Au-Cu-Al compound AuCu2Al (Pmmm), cell parameters taken from AuCu2Zn by LDA → density of states within about 0.2 eV of the Fermi level 0.303 states/eV per atom, mean Fermi velocity 9.554 10⁵ m/s
TaNbWMo (I4/mmm), -1.5% biaxial strain in the (001) plane by r²SCAN → lowest optical phonon at the zone centre (negative if imaginary) 123.5 cm⁻¹
Na2InSbIBr5 (P1) by r²SCAN → hole mass (harmonic mean over directions) 0.532 m_e, highest zone-centre vibration of the computed cell 166.5 cm⁻¹, energy of mixing from Na2InSbI6 and Na2InSbBr6 in the R3 structure 5.858 meV/atom
Ge7Sn3 (Imm2) by r²SCAN → density of states within about 0.2 eV of the Fermi level 0.036 states/eV per atom
Zr-Ti-Ag compound ZrTiAg (P4/nmm) by r²SCAN-L → volume 19.2 Å³/atom
potassium silver oxide (KAgO2) (Cmcm) by r²SCAN+D4 → volume 18.2 Å³/atom
Ba2Zn2SiPb (P-6m2), sheared by +1.5% between the [1-100] and [11-20] axes by PET-OMat-S (machine-learned potential) (remark: without LO-TO splitting) → highest zone-center phonon 207 cm-1
BaAs2P (C2/m) by r²SCAN → volume 27.2 Å³/atom
ScInGaN3 (P3m1), -0.75% uniaxial strain along [0001] by HSE → theoretical band gap 2.83 eV
Mg5S4Te (I-4m2) by HSE → lowest optical phonon at the zone centre (negative if imaginary) 53.61 cm⁻¹
Mg3Zn4O7 (R3m), +1% biaxial strain in the (0001) plane by r²SCAN (remark: without LO-TO splitting) → highest zone-center phonon 662 cm-1
calcium magnesium silicide (CaMgSi) (P6_3mc) by optB88-vdW (remark: doubtful: it includes the strain energy of another functional's geometry) → formation energy -0.42 eV/atom
magnesium lutetium copper phosphide (MgLuCuP2) (P3m1) by TASK → theoretical smallest direct gap 2.031 eV
titanium vanadium nitride (TiVN) (P3m1) by GGA-PBEsol (remark: doubtful) → resistivity at 300 K 40.7 μΩ cm
TiTe2Se (P2_1/m) by TM → density of states within about 0.4 eV of the Fermi level 0.291 states/eV per atom
Cu-Ir-Mg compound Cu2IrMg (P4/mmm) by HSE03 → density of states within about 0.2 eV of the Fermi level 0.446 states/eV per atom, mean Fermi velocity 5.581 10⁵ m/s
titanium tin oxide (Ti2SnO6) (P-31m) by GGA-PBEsol → electron effective mass 0.77 m_e
ZnSr2Se2F2 (P-4m2) by HSE → volume 21.0 Å³/atom
HgCd3STe3 (P3m1), uniaxial strain ∥ [11-20]: -1.5% by SOGGA11 → volume 35.4 Å³/atom
InAl2B2As5 (Cm) by HSE → hole mass (harmonic mean over directions) 0.323 m_e, energy of mixing from Al3B2As5 and In3B2As5 in the Imm2 structure 6.344 meV/atom
titanium gallium aluminum nitride (Ti4GaAlN2) (P-6m2) by r²SCAN → resistivity from phonons at 300 K (in the basal plane) 19.91 μΩ cm, resistivity from phonons at 300 K (along c) 30.80 μΩ cm, electron-phonon coupling constant λ 0.305, electrons' mean free path at 300 K 7.179 nm
Ca-Y-Ni compound CaYNi2 (P4/mmm) by PET-OMat-S (machine-learned potential) (remark: without LO-TO splitting) → highest zone-center phonon 212 cm-1
Nb-Pd-Pt compound NbPdPt (Imm2), cell parameters taken from NbCoPd by HSE (remark: doubtful) → density of states within about 0.2 eV of the Fermi level 0.387 states/eV per atom, mean Fermi velocity 5.813 10⁵ m/s
Na2K4PSb (P-6m2) by HISS → electron effective mass 0.18 m_e